Task: estimate the rVV10 result for a sheet of PoSbBr (P3m1) (thickness of 2 layers) (remark: doubtful: the gap is so narrow that the bands may be inverted).
Answer: effective mass of electrons 0.29 m_e

Task: estimate the DFT-PBEsol result for the (100) surface of SrAu2P (I-4m2) (4.3 Å film).
Answer: ⟨dNN⟩ 2.530 Å, film thickness measured between the outermost atomic centers 2.316 Å and shortest nearest-neighbor distance 2.352 Å